## tetragonal V$_{2}$Pt$_{9}$Zn (#123), neutral vacant zinc site (Va$_{Zn}$), 48-atom cell
DFT (PBEsol) results
electronic DOS in a window of about ±0.4 eV centered on the Fermi energy: 0.893 states/eV per atom
spin polarisation in the vicinity of the Fermi level: 34.50 %
total magnetic moment per cell: 4.33 μB
largest single-site spin moment (m$_{max}$): 0.809 μB

## tetragonal Y$_{5}$Ag$_{2}$In (#140), mercury substituting for indium (HgIn), 1 in 4
PET-OMAD-S (machine-learned potential) results
energy of substitution: 0.07 eV

## trigonal InAl$_{3}$As$_{2}$Sb$_{2}$ (#156), germanium substituting for arsenic (GeAs) (next to 4 Al), 1 in 8
LAK results
computed widest band gap in the vicinity of the Fermi level: 0.795 eV
computed electronic gap between occupied and empty levels: 0.000 eV

## MgMn2Cl6 (C2/m), neutral Cl vacancy (next to 1 Mg and 2 Mn), 36-atom cell, from the pure elements
r2SCAN meta-GGA results
remark: not the ground state; doubtful: it includes the strain energy of another functional's geometry
E$_{form}$: 4.56 eV